Calculated properties

clean InAs(110), neutral N atom on As's site, 1.57 nm² cell
functional: r2SCAN+rVV10
mean length of the N atom's bonds to the host (in the top atomic layer): 2.11 Å
mean length of the N atom's bonds to the host (in the second atomic layer): 2.23 Å
mean length of the N atom's bonds to the host (in the third atomic layer): 2.25 Å
mean length of the N atom's bonds to the host (in the fourth atomic layer): 2.24 Å
mean length of the N atom's bonds to the host (in the sixth atomic layer): 2.25 Å